{"compound": "Hf₄TiN₅", "space_group": "I4/mmm", "system": "under biaxial strain of -0.5% in the (001) plane", "method": "LDA", "average volume per atom [Å3/atom]": 11}